First-principles data

## a-GaZnO (Ga:Zn = 1:5), Zn atom (bonded to 5 O; 3.45 Å from the defect) at an O vacancy holding one H (charge +1; as H on metal; the missing O was bonded to 1 Ga and 3 Zn; nearest metals Ga at 1.7 Å, Zn at 2.0 Å, Zn at 2.3 Å, Zn at 2.4 Å and Zn at 3.4 Å)
HSE06 on r2SCAN geometries results
remark: such values missed their lab check; a learned potential made the glass
quadrupole coupling C_Q of ⁶⁷Zn: -11.6 MHz

## a-InZnO (In:Zn = 2:1), Zn atom (bonded to 4 O; to 5 O without the defect; 3.80 Å from the defect) at interstitial H (charge -1; as a hydroxyl; nearest metals Zn at 2.4 Å, Zn at 2.6 Å, In at 2.7 Å, In at 2.8 Å and In at 2.8 Å)
r2SCAN meta-GGA results
remark: such values missed their lab check; a learned potential made the glass; it may ionize in a larger cell; metals trap two of the electrons, and in HSE06 such forms are almost never as stable as charge +1
quadrupole coupling C_Q of ⁶⁷Zn: -22.3 MHz
field-gradient asymmetry η: 0.29

## a-InZnO (In:Zn = 1:3), Zn atom (bonded to 4 O; 2.75 Å from the defect) (the lower in coupling of 2 such) at interstitial H (charge -1; as a hydroxyl; nearest metals Zn at 2.4 Å, Zn at 2.4 Å, Zn at 2.7 Å, Zn at 2.8 Å and Zn at 2.9 Å)
LAK on r2SCAN geometries results
remark: such values missed their lab check; a learned potential made the glass; it may ionize in a larger cell; metals trap two of the electrons, and in HSE06 such forms are almost never as stable as charge +1; includes a lasting rearrangement of the glass
quadrupole coupling C_Q of ⁶⁷Zn: 15.9 MHz

## a-InZnO (In:Zn = 1:5), Zn atom (bonded to 4 O; 2.39 Å from the defect) at interstitial H (charge +1; as a hydroxyl; nearest metals Zn at 2.4 Å, Zn at 2.4 Å, Zn at 2.5 Å, Zn at 2.8 Å and Zn at 2.8 Å)
HSE06 on r2SCAN geometries results
remark: such values missed their lab check; a learned potential made the glass
quadrupole coupling C_Q of ⁶⁷Zn: 26.4 MHz

## a-GaZnO (Ga:Zn = 1:1), Zn atom (with a share of the trapped electrons; neighbours O at 1.93, 2.10 and 2.25 Å; nearest metal Ga at 2.35 Å; 5.42 Å from the defect) at interstitial H (charge -1; as a hydroxyl; nearest metals Zn at 2.5 Å, Ga at 2.6 Å, Ga at 2.6 Å, Zn at 2.7 Å and Zn at 2.9 Å)
LAK on r2SCAN geometries results
remark: such values missed their lab check; a learned potential made the glass; metals trap two of the electrons
quadrupole coupling C_Q of ⁶⁷Zn: 28.9 MHz
field-gradient asymmetry η: 0.75

## a-InZnO (In:Zn = 1:2), Zn atom (bonded to 4 O; 3.91 Å from the defect) at an O vacancy (charge 0; the missing O was bonded to 4 Zn; nearest metals Zn at 1.4 Å, Zn at 1.6 Å, Zn at 1.7 Å, Zn at 2.3 Å and Zn at 3.1 Å)
r2SCAN meta-GGA results
remark: such values missed their lab check; a learned potential made the glass
quadrupole coupling C_Q of ⁶⁷Zn: 16.4 MHz
field-gradient asymmetry η: 0.69

## a-GaZnO (Ga:Zn = 1:2), Zn atom (bonded to 5 O at 1.94 to 2.10 Å), defect-free, quenched sample 3
r2SCAN meta-GGA results
remark: such values missed their lab check; a learned potential made the glass
quadrupole coupling C_Q of ⁶⁷Zn: 14.7 MHz
field-gradient asymmetry η: 0.25

## amorphous In-Ga-Zn oxide (In:Ga:Zn = 2:1:3), Zn atom (bonded to 4 O at 1.95 to 2.07 Å), defect-free, quenched sample 3
HSE06 on r2SCAN geometries results
remark: such values missed their lab check; a learned potential made the glass
quadrupole coupling C_Q of ⁶⁷Zn: 24.7 MHz